| Crystal | Space group | System | Method | Remark | Result |
|---|---|---|---|---|---|
| the gas-phase reaction InCl2(OEt) → InCl(OEt) + Cl | - | - | PBE0-D3(BJ) | not checked against measurements | BDE at 298 K 355.2 kJ/mol; entropy of reaction at 298 K and 1 bar 135 J/(mol K) |
| the reaction Rh(EtCp)* → Rh(cyclo[C(CHCH3)CHCHCHCH])* + H* on Rh(211) | - | - | rev-vdW-DF2 | - | d$_{TS}$(C-H), breaking bond 1.43 Å; imaginary frequency of the transition state (magnitude, rigid slab) 575 cm^-1; total net Bader charge of the adsorbed species in the TS geometry -0.03 e; ZPE correction to the forward barrier -0.15 eV |
| reaction Ir(CH2CHCHCH2)(Cp)* + O* → Ir(Cp)* + CH2CHCH(CH2)O* on Ir(111) | - | - | r²SCAN+rVV10//rev-vdW-DF2 | this method puts whole depositions too far uphill | reaction energy relative to isolated adsorbed species, without coadsorbate interactions -2.91 eV |
| 3C-SiC | F-43m | interstitial Fe | DD-RSH-CAM | a lower state may be missing; a charge may not be stable; this method missed its lab check on levels | zero-phonon line for hole capture in charge state +1 1.45 eV; d$_{FC}$ (hole capture, initial charge state +1) 0.43 eV; ⟨ħω⟩ (h⁺ capture, initial q = +1) 95 meV; lower limit on the Huang–Rhys factor for hole capture by a center of charge +1 4.5; ΔE$_b$ (classical, nonradiative hole capture, q = +1) 0.62 eV; peak emission energy E$_{em}$ for hole capture at charge +1 (if radiative) 1.02 eV |
| orthorhombic Y$_3$Os | Pnma, #62 | r2SCAN-optimized geometry with lattice parameters c < a < b | LAK | - | ballistic conductance per unit area across the (001) plane 0.242 ×10¹⁵ S/m²; ballistic conductance per unit area across the (100) plane 0.206 ×10¹⁵ S/m²; ballistic conductance per unit area across the (010) plane 0.231 ×10¹⁵ S/m²; ballistic conductance per unit area across the (110) plane 0.218 ×10¹⁵ S/m²; ballistic conductance per unit area across the (101) plane 0.230 ×10¹⁵ S/m²; ballistic conductance per unit area across the (011) plane 0.235 ×10¹⁵ S/m² |
| fluorinated ($\bar{1}$11) surface of monoclinic HfO$_2$ with 18.3 F atoms per nm² | - | surface Hf atom (bonded to 5 F and 3 O; 2.0 Å below the adsorbate-free surface's top heavy atom) beside intact adsorbed acetylacetone (enol), θ = 0.76 nm⁻² | r²SCAN ΔSCF on r²SCAN+rVV10 geometries | its lab check passed, but had no case like this; the surface is metastable, as it has a lower form; its calibration, in a metal, may not carry over; a bond of the surface opens; less sure for a transition metal in a compound | Hf 4f7/2 core-level binding energy (CLBE, from the surface's pre-adsorption vacuum level, aligned to one measured peak) 24.70 eV |
| gaseous Ir(C2H5)F5 | - | - | PBE0-D3(BJ)//ωB97X-D3(BJ) | strong spin-orbit coupling is left out | energy of the doublet relative to the quartet 22.9 kJ/mol |
| monoclinic HfZrO$_4$ | Pc, #7 | complex formed by oxygen-site carbon and oxygen-site carbon, polar orthorhombic phase, Hf and Zr in alternate (001) planes, charge +2, at a 3-fold site of O, C1 symmetry, atom: the other of the defect's two C, with 1 C, 2 Hf and 1 Zr as neighbours | DFT-r2SCAN | - | largest principal self-force constant with all other atoms frozen 81.2 eV/Å²; on-site force constant along the intermediate principal axis (all other atoms fixed) 12.3 eV/Å²; on-site force constant along the softest direction (all other atoms fixed) 4.20 eV/Å² |
| IrO2 | P42/mnm | H trapped at a vacancy of Ir, H next to 1 O | DFT-r2SCAN | rough, from a coarse k-mesh | Ω$_{rel}$ -3.5 Å³ |
| Si$_{0.5}$Ge$_{0.5}$(100)(2×1) with one H per dimer atom, after H-to-Cl exchange of 4.9 H/nm² | - | removal of one surface atom as GeCl(g), surface unit cell of 1.23 nm² | r²SCAN+rVV10 | not checked against measurements; an upper bound; one random arrangement of the alloy | removal energy at the easiest site found, with any ligands taken from the surface 5.13 eV |
| tetragonal (P42/nmc) Hf0.5Zr0.5O2 with La on 6.25% of the cation sites and compensating vacancies on 1.56% of the O sites | - | clamped to the polar phase's (111) plane at -2% biaxial strain, in its own lowest orientation, one quasi-random Hf15Zr15La2O63 cell | r²SCAN+rVV10 | the tetragonal cell is distorted, and is tetragonal only on average | volume/cation 34.12 Å³; σ$_∥$ (mean in-plane stress, tensile positive) -1.9 GPa |
| amorphous 1:3:2 indium-gallium-zinc oxide | - | Ga atom (neighbours O at 1.83, 1.83, 1.85 and 1.90 Å; nearest metal Ga at 2.98 Å; 3.55 Å from the defect) at interstitial H (charge 0; as H on metal; nearest metals Zn at 1.7 Å, Zn at 1.9 Å, Zn at 2.7 Å, In at 2.8 Å and Zn at 2.8 Å) | LAK on r²SCAN geometries | a learned potential made the glass; this form is never the stable one in HSE06 | local s spin magnetization inside the PAW sphere -0.001 electrons; p-projected spin density integrated over the atomic PAW sphere -0.001 electrons; atomic d spin population ρ$_d$ within the PAW radius 0.002 electrons |
| bare anatase TiO2(101) | - | ordered monolayer of the amine C18H39N (R-NH2 → RNH2*, R = octadecyl), 3.45 molecules per nm², 2 per cell | rev-vdW-DF2 | - | number of gauche dihedrals in the tail chains 0 per cell; mean count of surface attachment bonds 1 per molecule; mean N_ads–Ti_surf bond length 2.31 Å |
| gaseous Ir(O2CH)2 | - | name: bis(formato)iridium | r²SCAN-D4//ωB97X-D3(BJ) | not checked against measurements; a ground state's spin is unsure | adiabatic electron affinity EA_ad 1.42 eV; first VDE of the corresponding monoanion 1.57 eV |
| gas-phase dissociative electron attachment e⁻ + Cu(acac)(OH2) → Cu(acac)⁻ + H2O | - | acac: acetylacetonato | ωB97M-V//ωB97X-D3(BJ) | not checked against measurements | 0 K thermochemical threshold energy 0.38 eV |
| gaseous Ge(NEtMe) | - | name: (ethylmethylamido)germanium | ωB97M-V//ωB97X-D3(BJ) | not checked against measurements; a ground state's spin is unsure | adiabatic electron affinity EA_ad 0.27 eV |
| β-Si$_3$N$_4$ | P6$_3$/m, #176 | silicon-site carbon | DD-RSH-CAM | - | (0/+) level relative to the valence band maximum 0.77 eV; (0/+) level's depth below the conduction band minimum 6.11 eV |
| RhSi(011) surface reaction cyclo[CH(SiH)CHCHCHCH]* → cyclo[CH(Si)CHCHCHCH]* + H* (MnP-type phase, silicon termination, unit cell with b < a < c) | - | - | r²SCAN+rVV10//rev-vdW-DF2 | not checked against measurements | reaction energy relative to isolated adsorbed species, without coadsorbate interactions 0.37 eV |
| a-InGaZnO$_4$ model prepared by cooling at 3 K/ps | - | Zn atom (bonded to 4 O and 1 H; to 4 O without the defect; 1.87 Å from the defect) at interstitial H (charge -1; as H on metal; nearest metals Ga at 1.7 Å, Zn at 1.9 Å, Ga at 2.4 Å, Ga at 2.6 Å and Ga at 3.2 Å) | DFT-r2SCAN | such values missed their lab check; a learned potential made the glass; usually not the lowest form at this charge | ⁶⁷Zn quadrupolar coupling constant C_Q 9.8 MHz; asymmetry η$_Q$ of the quadrupole coupling tensor 0.57 |
| reaction Pt(CH3)3(Cp)* → Pt(CH2)(CH3)2(Cp)* + H* on Si-terminated PtSi(011) (axes b < a < c) | - | - | rev-vdW-DF2 | - | d$_{TS}$(C-H), breaking bond 1.34 Å; imaginary frequency of the transition state (magnitude, rigid slab) 736 cm^-1; total net Bader charge of the adsorbed species in the TS geometry -0.18 e; ZPE correction to the forward barrier -0.14 eV |
| GaN (000$\bar{1}$) surface, 2×2, Ga adatoms, otherwise adsorbate-free | - | reaction NH3(g) → NH2* + H* (dissociative adsorption; NH2 goes to the Ga adatom and H to the N rest atom) at an adatom and the nearest rest atom (bare Ga and bare N), surface cell area 1.05 nm² | transition-state theory on RPBE//r²SCAN+rVV10 | r2SCAN+rVV10 missed its lab check on barriers | lg(k/s⁻¹), adsorbed state → TS, at 700 °C 11.7; lg(k/s⁻¹), adsorbed state → TS, at 900 °C 11.8; lg(k/s⁻¹), adsorbed state → TS, at 1100 °C 11.9 |
| gaseous CrO3 | - | name: chromium trioxide | B2GP-PLYP-D3(BJ)//ωB97X-D3(BJ) | not checked against measurements; the double hybrid and the other functionals disagree; spin-contaminated | vertical electron affinity (VEA) 2.19 eV; adiabatic electron affinity EA_ad 1.84 eV; first VDE of the corresponding monoanion 1.66 eV |
| the gas-phase dissociation Rh(Me-amd)(CO)2 → Rh(Me-amd)(CO) + CO | - | Me-amd: N,N'-dimethylacetamidinato | ωB97M-V//ωB97X-D3(BJ) | not checked against measurements | D_0 2.01 eV |
| single Fe atom adsorbed on Ru(0001) | - | unreacted adsorbed state | r²SCAN+rVV10 | this method missed its lab check | energy gain on adsorption of an isolated atom, E(slab) + E(free atom) − E(adatom/slab) 4.37 eV |
| amorphous 10:1:1 indium-gallium-zinc oxide | - | O atom (bonded to 3 In and 1 Ga; 3.12 Å from the defect) at an O vacancy holding one H (charge -1; as H on metal; the missing O was bonded to 2 In and 1 Ga; nearest metals Ga at 2.0 Å, In at 2.7 Å, In at 3.0 Å, In at 3.1 Å and In at 3.4 Å) | DFT-r2SCAN | such values missed their lab check; a learned potential made the glass; it may ionize in a larger cell; metals trap two of the electrons, and in HSE06 such forms are almost never as stable as charge +1; includes a lasting rearrangement of the glass | ¹⁷O quadrupole coupling constant (C_Q) 3.67 MHz; asymmetry η$_Q$ of the quadrupole coupling tensor 0.66 |
| gas-phase reaction Hf(NEt2)4 → Hf(NHEt)(NEt2)3 + C2H4 | - | - | PBE0-D3(BJ) | not checked against measurements | one-step activation enthalpy at 298 K 258.3 kJ/mol; single-step entropy of activation, ΔS‡, at 298 K and 1 bar -15 J/(mol K) |
| decomposition of surface-bound H$_2$O to surface-bound OH and hydrogen adatom on Pt(111) | - | - | r²SCAN+rVV10//rev-vdW-DF2 | the same calculation in rev-vdW-DF2 missed its lab check | intrinsic activation energy of the surface step, from the adsorbed reactant 0.90 eV; TS energy vs. gas-phase reactant 0.35 eV |
| perovskite phase of LaLuO$_3$ | - | (001) layer biaxially strained by +1%, P21/m space group | r²SCAN+rVV10 | not checked against measurements | strain energy relative to the unstrained cell 11.4 meV per formula unit; average biaxial stress (+ tensile, − compressive) 2.6 GPa |
| orthorhombic TiSi$_2$ | Fddd, #70 | silicon-site rhodium, Δμ$_i$ ≤ 0 and vacancy E$_f$ ≥ 0 as the only bounds on the rich limits, no limits from other compounds | PBEsol on r²SCAN geometries | not checked against measurements | solution energy of Rh under Ti-rich conditions, relative to bulk Rh 0.14 eV; solution energy of Rh under Si-rich conditions, relative to bulk Rh 1.14 eV |
| the gas-phase dissociative ionization e⁻ + RhCl(CO)2 → RhCl(CO)⁺ + CO + 2 e⁻ | - | - | ωB97M-V//ωB97X-D3(BJ) | not checked against measurements; unsure, as CCSD(T) disagrees | 0 K thermochemical threshold energy 10.73 eV |
| hexagonal Laves phase CaMg$_2$ | - | at the r2SCAN equilibrium geometry | DFT-PBEsol | - | ballistic conductance per unit area across the (0001) plane 0.490 ×10¹⁵ S/m²; ballistic conductance per unit area across the (10$\bar{1}$0) plane 0.457 ×10¹⁵ S/m²; ballistic conductance per unit area across the (11$\bar{2}$0) plane 0.478 ×10¹⁵ S/m²; ballistic conductance per unit area across the (10$\bar{1}$1) plane 0.485 ×10¹⁵ S/m² |
| rhombohedral CaSi$_2$ | R$\bar{3}$m, #166 | hop of a host Ca atom into an adjacent Ca vacancy, 3.87 Å hop along (0, 1, 0) in fractional coordinates | LAK + a wind-force scattering model | the same calculation in r2SCAN missed its lab check; the scattering model may not suit this case; may be far off, as the crystal has few carriers | wind effective valence times resistivity, K, with the current parallel to the atomic jump (negative sign for a wind force along the electron flow) 63 uOhm cm |